First-principles data

LAK gives a nanosheet of tungsten(IV) sulfide (WS2) a calculated band gap Eg of 1.8 eV.
LDA+U gives monoclinic Hf2TiVO8 (hafnium titanium vanadium oxide) [Cm] a calculated band gap Eg of 2.2 eV.